First-principles data

Calculations on an iridium-on-zirconium substitution in monoclinic ZrO₂ (P2₁/c) (charge +1, spin 1, about C1 symmetry, nucleus: Zr with 7 O at 2.04 to 2.39 Å, 3.37 Å from the atom with the most spin) with DD-PBE0 on HSE06 geometries (remark: hardly checked against measurements for such a metal; the ground state is unsure; the isotropic part is numerically unsure by about 3 MHz; the isotropic part lacks core polarization) yield an a_iso(⁹¹Zr) of -8.58 MHz. With PBEsol on HSE06 geometries, we obtain for a silver-on-hafnium substitution in ordered Hf₀.₅Zr₀.₅O₂ (Pc) (polar orthorhombic phase, Hf and Zr in alternate (001) planes, charge +1, spin 1, about C1 symmetry, nucleus: Zr with 7 O at 2.02 to 2.26 Å, 4.37 Å from the atom with the most spin) (remark: hardly checked against measurements for such a metal; a lower, rearranged state exists; the isotropic part is numerically unsure by about 3 MHz; the isotropic part lacks core polarization) an a_iso(⁹¹Zr) of 5.85 MHz.